DFT results

At the r2SCAN meta-GGA level, Y2Pt8B [Amm2] shows an absorptive part of the interband relative permittivity at 0.5 eV of 82, an absorptive part of the interband relative permittivity at 0.75 eV of 51, an absorptive part of the interband relative permittivity at 1 eV of 44, an absorptive part of the interband relative permittivity at 1.25 eV of 37, an absorptive part of the interband relative permittivity at 1.5 eV of 38 and an absorptive part of the interband relative permittivity at 2 eV of 25.
According to r2SCAN meta-GGA, La2Sc2Ge2H [I4/mmm] has an absorptive part of the interband relative permittivity at 0.5 eV of 22, an absorptive part of the interband relative permittivity at 0.75 eV of 18, an absorptive part of the interband relative permittivity at 1 eV of 16, an absorptive part of the interband relative permittivity at 1.25 eV of 14, an absorptive part of the interband relative permittivity at 1.5 eV of 18 and an absorptive part of the interband relative permittivity at 2 eV of 16.